Computed values

formula; space group; theory; mean atomic volume [Å³ per atom]
hexagonal Hf3Al3C5; P63/mmc; SevenNet-l3i5 (machine-learned potential); 12.0
RhAl3; P4/mmm; DFT-PBE; 15.3